formula	space group	functional	bulk modulus [GPa]
LaAg3In2	P6_3/mmc	PET-OMAD-S (machine-learned potential)	72
TaNb5Co7	R3m	PBEsol	241